| formula | space group | case | functional | result |
|---|---|---|---|---|
| Ga5AlP4As2 | P3m1 | -0.8% uniaxial strain along [11-20] | WC | calculated minimum direct band gap 0.760 eV |
| tetragonal NaBa$_2$Ta$_3$O$_{10}$ | P4/mmm | - | PBE | cell volume per atom 16 Å^3/atom |